{"compound": "amorphous oxide with a metal composition of In:Ga:Zn = 2:3:1", "system": "In atom (bonded to 6 O; 2.78 Å from the defect) at interstitial H (charge +1; as a hydroxyl; nearest metals Ga at 2.5 Å, In at 2.6 Å, In at 2.6 Å, In at 2.8 Å and Zn at 3.2 Å)", "method": "r2SCAN", "remark": "not checked against measurements; a learned potential made the glass; includes a lasting rearrangement of the glass; without the cell's charged background, about 0.2 eV higher per unit of positive charge; with the core hole its sign may differ", "initial-state In 1s binding-energy shift (relative to its element's mean in the defect-free film) [eV]": 0.00, "initial-state In 1s binding-energy shift (relative to the same atom without the defect) [eV]": 0.17}
{"compound": "amorphous In-Ga mixed oxide with a molar In-to-Ga ratio of 1:2", "system": "In atom (bonded to 6 O; 2.61 Å from the defect) at interstitial H (charge -1; as a hydroxyl; nearest metals Ga at 2.5 Å, In at 2.6 Å, Ga at 2.8 Å, In at 2.9 Å and Ga at 2.9 Å)", "method": "r2SCAN", "remark": "not checked against measurements; a learned potential made the glass; metals trap two of the electrons, and in HSE06 such forms are almost never as stable as charge +1; includes a lasting rearrangement of the glass; without the cell's charged background, about 0.2 eV higher per unit of positive charge; with the core hole its sign may differ", "initial-state In 1s binding-energy shift (relative to its element's mean in the defect-free film) [eV]": -0.20, "initial-state In 1s binding-energy shift (relative to the same atom without the defect) [eV]": -0.28}
{"compound": "amorphous In-Ga-Zn oxide (In:Ga:Zn = 5:1:6)", "system": "In atom (bonded to 5 O; 3.89 Å from the defect) at interstitial H (charge -1; as a hydroxyl; nearest metals Zn at 2.6 Å, In at 2.7 Å, Ga at 2.8 Å, Zn at 2.8 Å and In at 2.8 Å)", "method": "r2SCAN", "remark": "not checked against measurements; a learned potential made the glass; it may ionize in a larger cell; metals trap two of the electrons, and in HSE06 such forms are almost never as stable as charge +1; without the cell's charged background, about 0.2 eV higher per unit of positive charge; with the core hole its sign may differ", "initial-state In 1s binding-energy shift (relative to its element's mean in the defect-free film) [eV]": 0.00, "initial-state In 1s binding-energy shift (relative to the same atom without the defect) [eV]": 0.01}
{"compound": "amorphous In-Zn mixed oxide with a molar In-to-Zn ratio of 1:2", "system": "In atom (bonded to 5 O; 3.69 Å from the defect) at interstitial H (charge -1; as a hydroxyl; nearest metals In at 2.5 Å, In at 2.6 Å, In at 2.8 Å, In at 2.9 Å and In at 3.3 Å)", "method": "r2SCAN", "remark": "not checked against measurements; a learned potential made the glass; metals trap two of the electrons, and in HSE06 such forms are almost never as stable as charge +1; includes a lasting rearrangement of the glass; without the cell's charged background, about 0.2 eV higher per unit of positive charge; with the core hole its sign may differ", "initial-state In 1s binding-energy shift (relative to its element's mean in the defect-free film) [eV]": -0.08, "initial-state In 1s binding-energy shift (relative to the same atom without the defect) [eV]": 0.04}
{"compound": "amorphous In-Ga mixed oxide with a molar In-to-Ga ratio of 2:1", "system": "In atom (bonded to 5 O; 3.68 Å from the defect) at an O vacancy (charge +2; the missing O was bonded to 4 In; nearest metals In at 2.2 Å, In at 2.3 Å, In at 2.3 Å, In at 2.5 Å and In at 3.6 Å)", "method": "r2SCAN", "remark": "not checked against measurements; a learned potential made the glass; without the cell's charged background, about 0.2 eV higher per unit of positive charge; with the core hole its sign may differ", "initial-state In 1s binding-energy shift (relative to its element's mean in the defect-free film) [eV]": 0.06, "initial-state In 1s binding-energy shift (relative to the same atom without the defect) [eV]": 0.16}
{"compound": "amorphous In-Ga mixed oxide with a molar In-to-Ga ratio of 3:1", "system": "In atom (bonded to 6 O; 3.28 Å from the defect) at interstitial H (charge +1; as a hydroxyl; nearest metals In at 2.6 Å, In at 2.6 Å, In at 2.6 Å, In at 2.8 Å and In at 3.2 Å)", "method": "r2SCAN", "remark": "not checked against measurements; a learned potential made the glass; includes a lasting rearrangement of the glass; without the cell's charged background, about 0.2 eV higher per unit of positive charge; with the core hole its sign may differ", "initial-state In 1s binding-energy shift (relative to its element's mean in the defect-free film) [eV]": -0.65, "initial-state In 1s binding-energy shift (relative to the same atom without the defect) [eV]": -0.06}
{"compound": "amorphous oxide with a metal composition of In:Ga:Zn = 10:1:1", "system": "In atom (bonded to 5 O; to 6 O without the defect; 2.13 Å from the defect) at an O vacancy (charge +2; the missing O was bonded to 4 In; nearest metals In at 2.1 Å, In at 2.2 Å, In at 2.5 Å, In at 2.6 Å and Zn at 3.4 Å)", "method": "r2SCAN", "remark": "not checked against measurements; a learned potential made the glass; without the cell's charged background, about 0.2 eV higher per unit of positive charge; with the core hole its sign may differ", "initial-state In 1s binding-energy shift (relative to its element's mean in the defect-free film) [eV]": 0.11, "initial-state In 1s binding-energy shift (relative to the same atom without the defect) [eV]": 0.30}
{"compound": "amorphous In-Zn mixed oxide with a molar In-to-Zn ratio of 2:1", "system": "In atom (bonded to 6 O; 3.96 Å from the defect) at an O vacancy (charge +2; the missing O was bonded to 4 In; nearest metals In at 2.4 Å, In at 2.5 Å, In at 2.5 Å, In at 2.7 Å and Zn at 3.5 Å)", "method": "r2SCAN", "remark": "not checked against measurements; a learned potential made the glass; without the cell's charged background, about 0.2 eV higher per unit of positive charge; with the core hole its sign may differ", "initial-state In 1s binding-energy shift (relative to its element's mean in the defect-free film) [eV]": -0.57, "initial-state In 1s binding-energy shift (relative to the same atom without the defect) [eV]": -0.26}
{"compound": "amorphous In-Ga-Zn oxide (In:Ga:Zn = 3:2:1)", "system": "In atom (bonded to 5 O; 3.76 Å from the defect) at an O vacancy (charge +2; the missing O was bonded to 3 In and 1 Ga; nearest metals In at 2.3 Å, In at 2.4 Å, Ga at 2.4 Å, In at 2.5 Å and Ga at 3.7 Å)", "method": "r2SCAN", "remark": "not checked against measurements; a learned potential made the glass; without the cell's charged background, about 0.2 eV higher per unit of positive charge; with the core hole its sign may differ", "initial-state In 1s binding-energy shift (relative to its element's mean in the defect-free film) [eV]": -0.07, "initial-state In 1s binding-energy shift (relative to the same atom without the defect) [eV]": 0.04}
{"compound": "amorphous In-Ga oxide (In:Ga = 1:1)", "system": "In atom (bonded to 6 O; 3.55 Å from the defect) at interstitial H (charge +1; as a hydroxyl; nearest metals In at 2.7 Å, In at 2.7 Å, In at 2.8 Å, Ga at 3.0 Å and Ga at 3.4 Å)", "method": "r2SCAN", "remark": "not checked against measurements; a learned potential made the glass; without the cell's charged background, about 0.2 eV higher per unit of positive charge; with the core hole its sign may differ", "initial-state In 1s binding-energy shift (relative to its element's mean in the defect-free film) [eV]": 0.34, "initial-state In 1s binding-energy shift (relative to the same atom without the defect) [eV]": 0.14}
{"compound": "amorphous In-Ga-Zn oxide (In:Ga:Zn = 1:1:4)", "system": "In atom (bonded to 5 O and 1 H; to 5 O without the defect; 1.91 Å from the defect) at interstitial H (charge -1; as H on metal; nearest metals Zn at 1.9 Å, In at 1.9 Å, Zn at 2.2 Å, Zn at 2.5 Å and Zn at 3.2 Å)", "method": "r2SCAN", "remark": "not checked against measurements; a learned potential made the glass; usually not the lowest form at this charge; includes a lasting rearrangement of the glass; without the cell's charged background, about 0.2 eV higher per unit of positive charge; with the core hole its sign may differ", "initial-state In 1s binding-energy shift (relative to its element's mean in the defect-free film) [eV]": 0.06, "initial-state In 1s binding-energy shift (relative to the same atom without the defect) [eV]": -0.14}
{"compound": "amorphous oxide with a metal composition of In:Ga:Zn = 1:2:1", "system": "In atom (bonded to 5 O; to 6 O without the defect; 2.41 Å from the defect) at an O vacancy (charge 0; the missing O was bonded to 2 In and 1 Ga; nearest metals Zn at 1.5 Å, Ga at 1.8 Å, In at 2.2 Å, In at 2.4 Å and In at 3.7 Å)", "method": "r2SCAN", "remark": "not checked against measurements; a learned potential made the glass; with the core hole its sign may differ", "initial-state In 1s binding-energy shift (relative to its element's mean in the defect-free film) [eV]": 0.30, "initial-state In 1s binding-energy shift (relative to the same atom without the defect) [eV]": 0.42}
{"compound": "amorphous oxide with a metal composition of In:Ga:Zn = 3:1:1", "system": "In atom (bonded to 4 O and 1 H; to 6 O without the defect; 2.04 Å from the defect) at an O vacancy holding one H (charge +1; as H on metal; the missing O was bonded to 4 In; nearest metals In at 2.1 Å, In at 2.3 Å, In at 2.3 Å, In at 2.5 Å and In at 3.1 Å)", "method": "r2SCAN", "remark": "not checked against measurements; a learned potential made the glass; without the cell's charged background, about 0.2 eV higher per unit of positive charge; with the core hole its sign may differ", "initial-state In 1s binding-energy shift (relative to its element's mean in the defect-free film) [eV]": 0.46, "initial-state In 1s binding-energy shift (relative to the same atom without the defect) [eV]": 0.32}
{"compound": "amorphous In-Ga-Zn oxide (In:Ga:Zn = 2:1:2)", "system": "In atom (bonded to 4 O; 3.74 Å from the defect) at an O vacancy with one H 2.2 Å away (charge -1; as H on metal; the missing O was bonded to 1 In and 3 Zn; the metals nearest to the vacant site are Zn at 1.5 Å, In at 1.9 Å, Zn at 2.4 Å, Zn at 2.5 Å and Zn at 3.7 Å)", "method": "r2SCAN", "remark": "not checked against measurements; a learned potential made the glass; metals trap two of the electrons, and in HSE06 such forms are almost never as stable as charge +1; without the cell's charged background, about 0.2 eV higher per unit of positive charge; with the core hole its sign may differ", "initial-state In 1s binding-energy shift (relative to its element's mean in the defect-free film) [eV]": -0.21, "initial-state In 1s binding-energy shift (relative to the same atom without the defect) [eV]": 0.11}
{"compound": "amorphous In-Ga mixed oxide with a molar In-to-Ga ratio of 1:5", "system": "In atom (bonded to 6 O; 3.71 Å from the defect) at an O vacancy (charge 0; the missing O was bonded to 3 Ga; nearest metals Ga at 1.4 Å, Ga at 1.6 Å, Ga at 2.8 Å, Ga at 3.2 Å and Ga at 3.4 Å)", "method": "r2SCAN", "remark": "not checked against measurements; a learned potential made the glass; with the core hole its sign may differ", "initial-state In 1s binding-energy shift (relative to its element's mean in the defect-free film) [eV]": -0.43, "initial-state In 1s binding-energy shift (relative to the same atom without the defect) [eV]": -0.24}